First-principles data

SrCa(O2)(OH)2 in P-1 by r²SCAN → formation energy per atom -2.02 eV per atom
Al2AsP in #122 by HSE06+D3 → formation energy per atom -0.61 eV per atom